Calculated properties

| Compound | Symmetry | Case | Method | Remark | me* [m0] |
|---|---|---|---|---|---|
| ordered Hf0.75Zr0.25O2 | #111 | ε_[001] = +1%, uniaxial | PBE | - | 0.94 |
| GeSiO4 | C2 | - | LDA | - | 0.55 |
| ordered SnS0.5Se1.5 | #10 | (001)-plane biaxial strain: +1.2% | optB88-vdW | - | 0.29 |
| K2ClF | P4/mmm | - | LDA | - | 0.48 |
| ordered Li3OCl0.5Br0.5 | #123 | (001)-plane biaxial strain: -2% | PBEsol | - | 0.42 |
| ordered BaCd0.5Hg0.5O2 | #31 | - | PBEsol | - | 0.30 |
| Ge2CO6 | #5 | - | PBE | - | 0.54 |
| ZnPbTe2 | #160 | - | RPBE | - | 0.44 |
| ordered MoS0.5Se1.5 | - | ultrathin sheet, strained +1.6% along both in-plane axes | r2SCAN | - | 0.44 |
| GeSb2STe3 | - | ultrathin sheet, uniaxial strain εyy = +1.5%, y in-plane and ⊥ shortest lattice vector | GLLB-SC | - | 0.15 |
| alpha-TeO2 | - | (100)-plane biaxial strain: +3% | PBEsol | - | 0.90 |
| B3Al5N8 | Cm | - | PBEsol | doubtful | 0.76 |
| ordered LiTa0.5Nb0.5O3 | #148 | - | PBE | - | 0.62 |
| ordered PbZr0.5Ti0.5O3 | #38 | - | PBE | doubtful | 0.52 |
| Cs2S3 | #36 | - | r2SCAN | - | 0.68 |
| ordered K0.5Na0.5I | #166 | - | PBEsol | - | 0.29 |
| MoSeTe | #160 | - | PBE+D3(BJ) | - | 0.49 |
| AlGa2NP2 | #44 | - | PW91 | - | 0.11 |
| ScSbS3 | C2/m | - | PBE+D3(BJ) | - | 0.64 |
| ordered SnZr0.5Hf0.5O3 | #25 | cell parameters taken from Ge2ZrHfO6 | r2SCAN | - | 0.32 |
| SrI2 | #225 | (001)-plane biaxial strain: -1.5% | GLLB-SC | doubtful | 0.51 |
| Cs2Te3 | #36 | - | GLLB-SC | - | 0.43 |
| BaCaHf2O6 | Pm | - | PBE | - | 0.56 |
| ordered ScAl0.5Ga0.5O3 | #146 | (0001)-plane biaxial strain: +1.2% | LDA | - | 0.60 |